Calculated properties

Formula & Case & Method & Remark & ΔE‡ relative to the separated reactants [eV] & ΔE‡ (from the adsorbed state) [eV] & Energy change of reaction from isolated reactants to adsorbed products [eV] & ΔE$_{r}$ for non-interacting reactants going to non-interacting products [eV] \\
\hline
amorphous SiO$_{2}$ after drying, with exposed, strained Si and a free OH coverage of 1.4 per nm² & reaction [C6H5N]H* + MoCl5 → [C6H5N]MoCl4* + HCl at a full inhibitor layer of aniline (bound by aniline → C6H6N* + H*; 1.4 per nm²), less one molecule per cell,, 1.45 nm² of surface per supercell & optB88-vdW//r2SCAN+rVV10 & not checked against measurements; one patch of a glass that a learned potential made; the slab has a lower form & 0.83 & 1.84 & -0.38 & -0.10 \\